Simulation summary

Task: estimate the LDA result for Ta2TiMoS8 in Pmm2 (under biaxial strain of +1% in the (010) plane).
Answer: DOS within ~0.4 eV of EF 0.631 states/eV per atom